Calculated properties

## Zr4Mn3Fe3Ni2 [#187], element: Mn, temperature: 1200, vacancies: 2
PET-OMat, by classical dynamics results
activation energy of Mn's diffusion with 2% of its sites empty, in dynamics under a universal potential: 0.67 eV